Calculated properties

Q: What does CCSD(T) with measured sublimation enthalpies give for the reaction Mo(CH2CHCH2)Cp(CO)2(g) + 8 HCOOH(g) → Mo(s) + 18 CO(g) + 13 H2(g)?
A: The reaction enthalpy at 298 K is 11.75 eV.